Crystal, Space group, Method, Volume [Å³/atom]
ZrGeSi4N8, Pm, revPBE, 12.3
La4Zr3O12, R-3, DFT-PBEsol, 13.5